According to rev-vdW-DF2//r2SCAN+rVV10, the reaction H* + H* → H2(g) (recombinative desorption) at two neighbouring top atoms (Ga-H and Ga-H) on H-covered GaN(0001), strained by +1.5% in its plane (H on three top atoms in four, 1.08 nm² cell) (remark: r2SCAN+rVV10 missed its lab check on barriers) has an activation barrier of 2.35 eV and a ΔE‡_rev (adsorbed products) of 0.30 eV.